Task: estimate the r2SCAN+D3(BJ)-ATM+SOC result for VMoS3Se in P1.
Answer: density of states within about 0.4 eV of the Fermi level 0.524 states/eV per atom

Task: estimate the DFT-PBEsol result for orthorhombic Ag3CdIn2Pd3Pt3 in Cmm2, #35.
Answer: volume 16.2 Å³/atom

Q: What does DFT-PBEsol give for rhombohedral Al2C2Nb in R-3m, #166 (remark: without LO-TO splitting)?
A: The highest zone-center phonon is 617 cm-1.

Task: estimate the revTPSS result for orthorhombic CaCs2Se2 in Ibam, #72.
Answer: computed smallest direct gap 2.883 eV